Computed values

When Ba₅Zn₂(BO₃)₄F₂ [C2/c] (300 K) is calculated with r2SCAN, the frequency at which the normalised accumulated lattice thermal conductivity for 100 nm crystallites reaches 50% is 39 cm^-1 and the frequency at which the normalised accumulated lattice thermal conductivity for 100 nm crystallites reaches 90% is 100 cm^-1.
When HfSi₂O₆ [C2/c] is calculated with r2SCAN, the ω_LO,max is 1195 cm^-1.
When CuNiGaF₆ [P3̄1c] is calculated with r²SCAN+U, the Cu-projected mean phonon frequency is 101 cm^-1, the Ni-projected mean phonon frequency is 229 cm^-1, the Ga-projected mean phonon frequency is 249 cm^-1 and the F-projected mean phonon frequency is 306 cm^-1.
We ran r²SCAN + spin-orbit coupling on holes in the valence band of Cu₂MgSiS₄ [Pmn2₁] and found that its maximum S²σ/τ at 300 K is 7.9 ×10¹⁰ W/(m K² s), its maximum S²σ/τ at 600 K is 24 ×10¹⁰ W/(m K² s) and its maximum S²σ/τ at 900 K is 35 ×10¹⁰ W/(m K² s).